compound  system  functional  remark  height of Cl relative to the top atomic plane of the clean surface [Å]  Cl–Al nearest-neighbour distance [Å]  Cl–Ti nearest-neighbour distance [Å]  net charge on chlorine (Bader partitioning) [e]
transition state for diffusion of Cl into the Al-terminated γ-TiAl(110) surface  indices of the four-atom cell, 1.5 Cl atoms/nm², between its most stable site up to 2.15 Å deep and that 2.15 to 5 Å deep  rev-vdW-DF2  the saddle leads to a state with a displaced host atom  -4.56  2.14  2.18  -1.36